compound & symmetry & theory & remark & ΔH_mix relative to KAu4Sn2 (I4/mcm) and KAu4Ge2 (I4/mcm) [meV/atom] \\
\hline
SnAu8K2Ge3 & Fmm2 & GGA-PBE & doubtful: the cell and its end members may not have kept one structure & 4.203 \\